Hf4ZrS8Te2 (C2/m), pressurized to 1.5 GPa; vdW-DF; mean density of states in a window of roughly ±0.4 eV centred on E_F: 0.188 states/eV per atom
VSn3S4Te4 (P3m1); TPSS; mean density of states in a window of roughly ±0.4 eV centred on E_F: 0.437 states/eV per atom; spin polarization near the Fermi level: 31.37 %; largest single-site spin moment (m_max): 1.394 μ_B
TaFePt2 (I4/mmm), spins parallel; DFT (PBEsol); mean density of states in a window of roughly ±0.4 eV centred on E_F: 0.599 states/eV per atom; spin polarization near the Fermi level: -47.09 %; largest single-site spin moment (m_max): 2.296 μ_B
yttrium hafnium nitride Y5HfN6 (C2/m); HSE06 hybrid DFT; mean density of states in a window of roughly ±0.4 eV centred on E_F: 0.108 states/eV per atom
W6Mo3Cr3C7N5 (P1), +1% equibiaxial strain in (001); r2SCAN meta-GGA; mean density of states in a window of roughly ±0.4 eV centred on E_F: 0.335 states/eV per atom; strain energy: 4.510 meV/atom; mean in-plane normal stress in the tension-positive convention: 7.280 GPa
W3ReS7Te (P3m1); rev-vdW-DF2; mean density of states in a window of roughly ±0.4 eV centred on E_F: 0.343 states/eV per atom
niobium disulphide (P6_3/mmc), -2% axial strain in the [11-20] direction; rVV10; mean density of states in a window of roughly ±0.4 eV centred on E_F: 0.601 states/eV per atom; strain energy: 3.605 meV/atom; uniaxial stress σ (positive in tension): -3.119 GPa
ZrPt4S4Se6 (P3m1); DFT-LDA; mean density of states in a window of roughly ±0.4 eV centred on E_F: 0.179 states/eV per atom
barium manganese sulfide Ba2MnS4 (Fmmm); DFT (PBEsol) (remark: not the ground state); mean density of states in a window of roughly ±0.4 eV centred on E_F: 0.567 states/eV per atom; largest single-site spin moment (m_max): 2.776 μ_B
Ag3GeS4 (Pmn21), +1% uniaxial strain along [001]; DFT (PBEsol); mean density of states in a window of roughly ±0.4 eV centred on E_F: 0.552 states/eV per atom; strain energy: 0.445 meV/atom; uniaxial stress σ (positive in tension): 0.696 GPa
Ca2Ni6Cu3Ag (Imm2), +1.5% uniaxial strain along [001]; DFT (PBEsol); mean density of states in a window of roughly ±0.4 eV centred on E_F: 1.010 states/eV per atom; strain energy: 1.411 meV/atom; uniaxial stress σ (positive in tension): 2.143 GPa
intermetallic VAg8 (I4/mmm), alternating spin-up and spin-down (110) planes; r2SCAN meta-GGA; mean density of states in a window of roughly ±0.4 eV centred on E_F: 0.478 states/eV per atom; largest single-site spin moment (m_max): 2.701 μ_B
Ni5AgIn9 (P31m), -1% biaxial strain in the (0001) plane; HSE06 hybrid DFT; mean density of states in a window of roughly ±0.4 eV centred on E_F: 0.223 states/eV per atom; mean in-plane normal stress in the tension-positive convention: -2.155 GPa
Zr2Pt2Se5Te3 (P3m1); HSE06+D3(BJ); mean density of states in a window of roughly ±0.4 eV centred on E_F: 0.196 states/eV per atom
intermetallic PuAl3 (R-3m), +3.6% axial strain in the [11-20] direction; BEEF-vdW (remark: not the ground state); mean density of states in a window of roughly ±0.4 eV centred on E_F: 1.507 states/eV per atom; spin polarization near the Fermi level: 70.06 %; largest single-site spin moment (m_max): 5.145 μ_B
tantalum digermanide (Pnma); r2SCAN-L; mean density of states in a window of roughly ±0.4 eV centred on E_F: 0.456 states/eV per atom
lanthanum yttrium antimonide LaY5Sb6 (C2/m); MS1; mean density of states in a window of roughly ±0.4 eV centred on E_F: 0.144 states/eV per atom
hafnium titanium phosphide Hf3TiP4 (P3m1); DFT (PBEsol); mean density of states in a window of roughly ±0.4 eV centred on E_F: 0.302 states/eV per atom
intermetallic Mg3Y2CuAu (C2), Amm2 configuration; r2SCAN meta-GGA; mean density of states in a window of roughly ±0.4 eV centred on E_F: 0.593 states/eV per atom
intermetallic PdSn3 (Cmce); AM05; mean density of states in a window of roughly ±0.4 eV centred on E_F: 0.375 states/eV per atom
tantalum gallium oxide TaGa2O4 (Imma); DFT (PBEsol); mean density of states in a window of roughly ±0.4 eV centred on E_F: 0.211 states/eV per atom
Ti2TaMoGeSi (Pm), +1.2% shear, axes [001] and [010]; r2SCAN meta-GGA; mean density of states in a window of roughly ±0.4 eV centred on E_F: 0.658 states/eV per atom; strain energy: 1.017 meV/atom; τ_shear: 1.707 GPa
C12H12Br4CuN2 (P-1), pressurized to 2 GPa; HSE06+D3(BJ); mean density of states in a window of roughly ±0.4 eV centred on E_F: 0.067 states/eV per atom
intermetallic Pt2Al (Pnma), +2.4% equibiaxial strain in (010); HSE06 hybrid DFT; mean density of states in a window of roughly ±0.4 eV centred on E_F: 0.265 states/eV per atom
intermetallic TaTiPt10 (Pmmm), fixed TaTiIr10 cell; DFT (PBEsol); mean density of states in a window of roughly ±0.4 eV centred on E_F: 0.711 states/eV per atom
intermetallic Ir2Ga5 (C2/c), -1% axial strain in the [010] direction; r2SCAN+SOC; mean density of states in a window of roughly ±0.4 eV centred on E_F: 0.173 states/eV per atom
Sr3Ru2S7 (I4/mmm); vdW-DF; mean density of states in a window of roughly ±0.4 eV centred on E_F: 0.851 states/eV per atom
barium platinum bismuth oxide BaPtBiO6 (P-31c); TM (remark: doubtful: the average over energy may be far from the value at the Fermi level itself, and can even change the other way); mean density of states in a window of roughly ±0.4 eV centred on E_F: 0.640 states/eV per atom
intermetallic Ru2In3Pb (Pmna); HSE06 hybrid DFT; mean density of states in a window of roughly ±0.4 eV centred on E_F: 0.439 states/eV per atom
dysprosium platinum antimonide DyPtSb (I-4m2), +1% axial strain in the [001] direction; DFT (PBEsol); mean density of states in a window of roughly ±0.4 eV centred on E_F: 1.768 states/eV per atom; largest single-site spin moment (m_max): 4.711 μ_B; strain energy: 0.739 meV/atom; uniaxial stress σ (positive in tension): 1.137 GPa
Pd7Ge2Si2 (P3m1); DFT (PBEsol); mean density of states in a window of roughly ±0.4 eV centred on E_F: 0.344 states/eV per atom
G-phase MnAl12, +1.5% biaxial strain in (001), no Poisson relaxation; DFT (PBEsol); mean density of states in a window of roughly ±0.4 eV centred on E_F: 0.312 states/eV per atom; strain energy: 4.993 meV/atom; mean in-plane normal stress in the tension-positive convention: 3.240 GPa